When a Si atom (bonded to 3 O at 1.59 to 1.89 Å and 1 Si at 2.35 Å; 3.3 Å from the defect's centre; 0.6 Å into the amorphous SiO2 from the interface) at a Si dangling bond (backed by three O) (charge +1; 1.0 Å into the amorphous SiO2 from the interface) in a stack of SiO2-covered Si(111) (model #2) is calculated with r2SCAN ΔSCF on HSE06 geometries (remark: atoms' shifts narrowly missed their lab check; one small model of the interface; a final state kept from drawing electrons into an empty level; the frozen core made Si's shifts 12% too large in test molecules; includes this model's interface dipole), the ΔBE(Si 2p) vs. the interior mean of defect-free Si is 3.79 eV.
When a Si atom (bonded to 3 O at 1.64 to 1.66 Å and 1 Si at 2.49 Å; 1.3 Å from the defect's centre; 4.6 Å into the amorphous SiO2 from the interface at the C face (000-1) of 4H-SiC) at an O vacancy (charge 0; 4.3 Å into the amorphous SiO2 from the interface at the C face (000-1) of 4H-SiC) in a stack of 4H-SiC with SiO2 films on its polar faces is calculated with r2SCAN ΔSCF on HSE06 geometries (remark: atoms' shifts narrowly missed their lab check; one small model of the interface; the frozen core made Si's shifts 12% too large in test molecules), the ΔEB(Si 2p) relative to the same atom in the defect-free system is -0.77 eV.